formula  case  theory  Hirshfeld charge on the Cu in the first product [e]  H-H distance (new bond in the second product) [Å]  H-H Mayer bond order (new bond in the second product)
gas-phase abstraction Cu(iPr-amd) + H → Cu(CH3CH(CH3)NC(CH2)NCH(CH3)CH3) + H2  iPr-amd: N,N'-diisopropylacetamidinate  ωB97X-D3(BJ)  0.37  0.76  1.00
gas-phase reaction Cu(dmap)2 + H → Cu(CH3N(CH3)CHCH(CH3)O)(dmap) + H2  dmap: 1-dimethylamino-2-propoxide  ωB97X-D3(BJ)  0.47  0.76  1.00